Calculations on the aqueous cleavage of the Si-O bond of Si(OH)2-O in the ring Si(OH)2O(SiH2O)3 (a cluster model of SiO2) by two HF (3 further explicit waters, etchant at 1 mol/L, its parts already together, associative path) with LC-ωPBE-D3(BJ)/SMD//B3LYP-D4 (remark: this method missed its lab check) yield a reactant-complex free energy at 25 °C, referenced to the free reactants of 28.3 kJ mol⁻¹, a G(TS1) − G(separated reactants) for Si–F formation at 25 °C of 56.9 kJ mol⁻¹, a G_rel of the 1st intermediate (adduct, T = 25 °C, referenced to separated reactants) of 49.7 kJ mol⁻¹, a ΔG(separated reactants → adduct Int2) at 25 °C of 22.3 kJ mol⁻¹, a G(TS3) − G(separated reactants) at 25 °C for Si–O bond breaking with 4 H transfers of 51.8 kJ mol⁻¹ and a relative Gibbs energy of the post-reaction complex (25 °C, separated reactants as zero) of 17.1 kJ mol⁻¹.
Calculations on the L10 TiAl(101) / 7 atomic planes of N-terminated rock-salt TiN(111) / L10 TiAl(101) junction (in bottom-up order, commensurate supercell of 2:4:2 surface cells, at most 4% strain, no twist between close-packed rows, electrodes mutually aligned) with RPBE (remark: the same calculation in r2SCAN missed its lab check; an idealized interface) yield a work of adhesion between TiN and upper TiAl of 4.88 J m-2.
Calculations on perovskite-type SrTiO3 in which calcium replaces 4 of the strontium atoms and zirconium replaces 4 of the titanium atoms in 8 formula units (single SQS, zero stress, space group P1, pseudocubic axes with a ≤ b ≤ c) with DFT (LDA) (remark: not checked against measurements) yield a length of lattice vector a of 3.901 Å, a length of lattice vector b of 3.920 Å, a lattice constant c of 3.926 Å and a volume per formula unit of 60.03 Å³.
With B3LYP-D4/C-PCM with no outer waters, we obtain for the uncharged aqueous species [Cd(CH2N5)2(H2O)4] (distorted octahedral, singlet, ligand bound by 2 ring N; ligand, in any protonation state: 5-aminotetrazolate) a Cd–N_ring bond distance of 2.239 Å and a distance between cadmium and the coordinated water oxygen of 2.444 Å.
Calculations on an antiparallel bilayer of Bi2Te3 midway between AbCaB CbAcB and AbCaB AcBaC stacking (sites labeled bottom to top, uppercase for anions and lowercase for cations) with HSE06-D3(BJ) on r²SCAN+rVV10 geometries (remark: not checked against measurements; sensitive to the layer spacing, which this method didn't relax) yield an energy relative to AbCaB CbAcB stacking of 53.61 meV per unit cell.
Calculations on an O atom (neighbours In at 2.04 Å (which has 5 O), In at 2.07 Å (5 O), In at 2.10 Å (5 O); 2.58 Å from the defect) at an O vacancy (charge +2; the missing O was bonded to 3 In and 1 Ga; nearest metals In at 2.4 Å, In at 2.5 Å, Ga at 2.7 Å, In at 2.7 Å and Ga at 3.2 Å) in amorphous In-Ga-O with In:Ga = 1:1 with LAK ΔSCF on r²SCAN geometries (remark: not checked against measurements; a learned potential made the glass; the structure isn't a minimum in HSE06; without the cell's charged background, about 0.2 eV higher per unit of positive charge) yield a ΔBE(O 1s) relative to the O mean in the defect-free film of -0.16 eV.
Calculations on a shorted capacitor of polar (Pca21) HfO2 (001) between W(110) electrodes (10 cation planes thick, bcc W strained to fit the film, abrupt single-domain model, polarization counted from cubic fluorite, planes counted from the interface that the polarization points away from) with r²SCAN+rVV10 (remark: not checked against measurements) yield a local density of states at the Fermi energy in cation plane 7 of 5.7e-05 per eV per cation, a local density of states at the Fermi energy in cation plane 8 of 0.00069 per eV per cation, a local density of states at the Fermi energy in cation plane 9 of 0.0091 per eV per cation and a local density of states at the Fermi energy in cation plane 10 of 0.25 per eV per cation.
With rev-vdW-DF2 on r²SCAN+rVV10 geometries, we obtain for the reaction Sc-O + HF → Sc-F + H-O of one molecule with one Sc-O bond in Sc2O3 (amorphous) (a 2.11-Å bond chosen so that the product is low in energy, with 6 O on the attacked Sc and 4 Sc on the leaving O at 101°, 104° and 113° to the bond) (remark: the same calculation in r2SCAN+rVV10 missed its lab check on reaction energies; a learned potential made the glass; other bonds change too; the search is unsure in glasses with a metal; the molecule falls apart with no barrier; the attacked bond doesn't fully break) an energy of reaction from the separated gas molecule and glass, negative when energetically favored of -1.67 eV.
Calculations on a Cl atom (bonded to Si of the surface) of reacted BCl3 (split into BCl2 (on C and Si) and Cl (on Si)) on 4H-SiC (11-20), clean (adsorption density 0.93 nm⁻²) with HSE06 ΔSCF on r²SCAN+rVV10 geometries (remark: its lab check passed, but had no case like this; other products may be lower) yield a Cl 2p3/2 BE (vs. E_vac of the adsorbate-free surface, one-point calibration to experiment) of 204.15 eV.
Calculations on the reaction Ru(cod)(CO)3* → Ru(CO)3* + cod* on Ru(0001) precovered with 7.5 O per nm² (1.59 nm² cell, cod: 1,5-cyclooctadiene) with RPBE//rev-vdW-DF2 (remark: the barrier may be far too high, as the path may not begin at the reactant's lowest pose; only an estimate, as no saddle converged) yield an Ea,app (from the gas-phase reactant) of 0.83 eV and a transition-state destabilisation relative to the clean surface, both energies referenced to the gas (positive = less stable) of -0.05 eV.
Calculations on silver in place of an ruthenium atom in amorphous Ru46W28N26 (averaged over the different sites) with RPBE on r²SCAN geometries (remark: not checked against measurements; a learned potential made the glass; only 1 site gave a value; sites were chosen for an easy hop of the host's atom) yield an attractive interaction energy with a neighbouring Ru vacancy (negative if repulsive) of 0.65 eV and a vacancy exchange barrier with a neighboring Ru vacancy of 0.04 eV.
Calculations on the elementary step *Al(CH3)3 + *MoF6 → *Al(CH3)3F + *MoF5 on the Mo(111) surface with rev-vdW-DF2 (remark: this method missed its lab check; the path may rise further; a lower minimum lies just before the saddle; only an estimate, as no saddle converged; further bonds break past the saddle) yield a barrier height from the separately adsorbed reactants of 0.12 eV.
Calculations on a nearest-neighbor S_{O}–S_{O} pair in low quartz (SiO2) (energetically preferred configuration in each charge state) with DD-r²SCAN (remark: depends on the cell's size; not checked against measurements) yield a lowest of the three principal elastic dipole components, charge +2, Fermi level pinned to the VBM (positive = lattice dilation) of -4.7 eV, a middle of the three eigenvalues of the elastic dipole P, charge state q = +2, Fermi level pinned at the VBM, P > 0 for expansion of 2.1 eV and a P_max(q = +2, EF = E_VBM), largest eigenvalue of the elastic dipole tensor (positive = expansion) of 12.8 eV.
With r²SCAN on HSE06 geometries, we obtain for a nearest-neighbor N_{O}–N_{O} pair in sinoite (Si2N2O) (charge -1, spin 1/2, about Cs symmetry, nucleus: O with 2 Si at 1.62 Å, 5.19 Å from the atom with the most spin, mean of 2 alike) (remark: this charge is never the stable one) a ¹⁷O quadrupolar coupling constant CQ of -5.06 MHz and a Voronoi atomic spin population ρ of 0.003 electrons.
Calculations on a nearest-neighbor Mn_{Ga}–Al_{Ga} pair in wurtzite GaN (space group P6_3mc) (charge -1, spin 5/2, about C1 symmetry, nucleus: Al with 4 N at 1.85 to 1.91 Å, part of the defect, 3.18 Å from the atom with the most spin) with r²SCAN on HSE06 geometries yield a ²⁷Al CQ of -3.77 MHz and a Voronoi atomic spin population ρ of 0.012 electrons.
With LAK + defect scattering theory, we obtain for a nearest-neighbor V_{Sc}–O_{i} pair in cubic AlSc (space group Pm-3m) (remark: not checked against measurements; may not be converged with the cell's size) a dilute-limit defect resistivity per at.% of 22.1 μΩ cm per at.%.
With DFT-r2SCAN, we obtain for an In atom (neighbours O at 2.08, 2.21, 2.25, 2.26 and 2.53 Å; nearest metal Zn at 2.81 Å; 1.16 Å from the defect) with the most spin in its sphere at an O vacancy with one H 2.8 Å away (charge 0; as H on metal; the missing O was bonded to 2 In, 1 Ga and 1 Zn; the metals nearest to the vacant site are In at 1.2 Å, Zn at 1.9 Å, Ga at 2.5 Å, In at 3.2 Å and Zn at 3.4 Å) in amorphous oxide with a metal composition of In:Ga:Zn = 1:3:6 (remark: a learned potential made the glass; it may ionize in a larger cell; this form is never the stable one in HSE06) an integrated s spin density within the atom's PAW sphere of 0.130 electrons, a p component of the local spin magnetization in the PAW sphere of 0.061 electrons and a l = 2 spin population in the atom's PAW augmentation sphere of 0.004 electrons.
Calculations on the band of the free N-H stretch of hydrogen-bonded NH2 bonded to Si (one mode per cell) at the reacting site after the step N-HfCl2(NH2)* + NH3 → N-HfCl(NH2)2* + HCl (earlier: HfCl4 binds at N-H and loses Cl as HCl, then NH3 replaces the grafted group's Cl with NH2, releasing HCl) on β-Si3N4(0001) with 6.0 NH2 and 6.0 NH per nm² (1.5 nm² cell) with r²SCAN+rVV10 (remark: the product may have lower forms) yield an average interatomic distance in the bonds that stretch of 1.012 Å and a longitudinal Cartesian force constant between the bonded atoms of 41.6 eV/Å².
With DFT-r2SCAN, we obtain for a C_{O} center in rutile SnO2 (space group P4_2/mnm) (M_tot = 0 μ_B at q = 0, M_tot = 1 μ_B at q = -1) (remark: one charge is never the lowest (negative U); a lower electronic state was found; such barriers missed their lab check, and real ones can be far lower) a classical electron capture barrier at charge 0 from the configuration coordinate diagram of 0.01 eV, a nonradiative electron capture barrier in the Marcus approximation, charge state 0 before capture of 0.01 eV, a height of the crossing point above the initial-state minimum in the configuration coordinate diagram, hole capture at q = -1 of 0.09 eV and a hole capture barrier from Marcus theory (initial charge state -1) of 0.08 eV.
With HSE06 on r²SCAN geometries, we obtain for an O atom (bonded to 1 In and 3 Zn at 1.96 to 2.28 Å) in amorphous In-Zn-O with In:Zn = 1:2 (non-defective cell, melt-quench realization 6) (remark: such values missed their lab check; a learned potential made the glass) a ¹⁷O C_Q of -1.46 MHz.
With LC-ωPBE-D3(BJ)/SMD//B3LYP-D4, we obtain for SiH2F-SiH3 + OH⁻ + N(CH3)4⁺ (aqueous Si–Si cleavage, Si cluster model) (associative route in 1 M pre-associated etchant with 3 extra explicit solvent waters) (remark: this method missed its lab check) a reactant-complex free energy at 25 °C, referenced to the free reactants of 28.6 kJ mol⁻¹, a free energy of the adduct intermediate relative to the isolated reactants at 25 °C of -21.8 kJ mol⁻¹, a Gibbs free energy of TS2 (Si–Si cleavage and H transfer) relative to the separated reactants at 25 °C of 19.2 kJ mol⁻¹ and a relative Gibbs energy of the post-reaction complex (25 °C, separated reactants as zero) of -113.3 kJ mol⁻¹.
Calculations on the reaction GeCl4(g) + H* → GeCl3* + HCl(g) (exchange with a surface group; the two bonds swap partners) at a surface Ge atom next to Si on H-covered Si(001)-2×1 (2.36 nm² cell) with r²SCAN+rVV10 (remark: not checked against measurements) yield a pre-reaction adsorption energy (negative = energetically favorable) of -0.34 eV and a reaction energy with reactants and products at infinite separation of -0.44 eV.
With DD-PBE0 on HSE06 geometries, we obtain for a nearest-neighbor Y_{La}–Al_{La} pair in A-La2O3 (charge +1, spin 1/2, about C1 symmetry, nucleus: Al with 4 O at 1.80 to 1.81 Å, part of the defect, 3.58 Å from the atom with the most spin) (remark: a lower, rearranged state exists; the isotropic part lacks core polarization) an isotropic hyperfine parameter a for ²⁷Al of -0.48 MHz and a ²⁷Al anisotropic hyperfine constant b (A∥ = a + 2b) of 0.38 MHz.
With rev-vdW-DF2, we obtain for a bilayer of α-In2Se3-type Ga2S3 (fourfold side down) sliding from AbBcA BcCaB to AbBcA CaAbC stacking (sites labeled bottom to top, uppercase for anions and lowercase for cations) (remark: not checked against measurements; this method probably binds layers somewhat too strongly) an interlayer binding energy (in AbBcA BcCaB stacking) of 16.73 meV/Å².